According to r²SCAN, Sc₄SiSe₃(101) surface (#139) (top layer ScSe, then ScSi) has a work function of 3.2 eV.
At the r²SCAN level, Al₈Ni₄Y(100) surface (#139) (top layer Al, then Al and 4 Ni) shows a work function of 4.5 eV.
According to r²SCAN, IrEuSi₃(001) surface (#107) (top layer Eu, then Si) has a work function of 2.5 eV.
According to r²SCAN, the (311) surface of LuNi2O4 (Fd-3m) (ending in Ni over 3 O) has a work function of 4.2 eV.
At the r²SCAN level, ZnAg₂F₅(001) surface (#9) (top layer F, then Ag) shows a work function of 7.2 eV.
According to r²SCAN, the (100) surface of Fe7Ir (P4/mmm) (ending in 4 Fe over Fe3Ir) has a work function of 4.8 eV.
According to r²SCAN, Mn₃WSc₂(110) surface (#12) (top layer Mn, then Sc) has a work function of 3.4 eV.
At the r²SCAN level, GaLa₃(100) surface (#221) (top layer a half-occupied layer of La, then LaGa) shows a work function of 2.7 eV.
At the r²SCAN level, the (010) surface of Cu2AlSe2S (Cc) (ending in AlSeS over Cu) shows a work function of 5.4 eV.
At the r²SCAN level, CoYC(001) surface (#131) (top layer CoC, then Y) shows a work function of 5.2 eV.
At the r²SCAN level, HgCs(010) surface (#2) (top layer Hg, then Cs) shows a work function of 2.1 eV.
At the r2SCAN+rVV10 level, the (001) surface of La5Si2Bi2 (Cmce) (ending in 2 La over Si) shows a work function of 2.5 eV.
At the r²SCAN level, ZnSrBa(101) surface (#107) (top layer a half-occupied layer of Sr, then Ba) shows a work function of 2.5 eV.
At the r²SCAN level, Bi₂EuS₄(001) surface (#62) (top layer S, then BiS) shows a work function of 4.3 eV.
According to r²SCAN, GaCuMg₄(101) surface (#97) (top layer Mg, then Ga) has a work function of 3.8 eV.
According to r²SCAN, Nb₃CoS₆(0001) surface (#182) (top layer a half-occupied layer of Co, then 3 S) has a work function of 4.7 eV.